- Nb$_{5}$Cr$_{4}$Ru [P4/mmm]: r²SCAN total magnetic moment per atom 0.2 μ_B/atom
- SrAmO4 [Pbcm]: HSE06 calculated VBM–CBM gap 1.7 eV
- YPSe2S2 [P-1]: r2SCAN+rVV10 shifted to the HSE06 gap n at 589 nm along the indicatrix axis 31° from the crystallographic c axis 2.44, 589 nm refractive index along an indicatrix axis inclined at 23° to b 2.50, n(589 nm) at 17° from the a axis 2.66
- CrPd$_{9}$Al$_{2}$ [P4/mmm]: r²SCAN main component V$_{zz}$ of the EFG tensor at Cr 1.04 ×10²¹ V/m², Cr-site field-gradient asymmetry parameter 0.00, absolute value of eQV_zz/h at the chromium nucleus 3.78 MHz, highest ν$_{NQR}$(Cr) 1.89 MHz, main component V$_{zz}$ of the EFG tensor at Al -0.07 ×10²¹ V/m², Al-site field-gradient asymmetry parameter 0.00